First-principles data

According to ωB97M-V//ωB97X-D3(BJ), gaseous BCl(OH) (name: chloro(hydroxo)boron) has a B 2s contribution to the hole orbital after ionisation without geometry relaxation of 34 %, a B 2p contribution to the hole orbital after ionisation without geometry relaxation of 31 %, a Cl 3p contribution to the hole orbital after ionisation without geometry relaxation of 16 %, an O 2p contribution to the hole orbital after ionisation without geometry relaxation of 10 %, an ionized-orbital character not attributable to occupied free-atom shells (vertical ionization) of 10 % and an rms radius of the hole orbital for vertical ionization of 1.5 Å.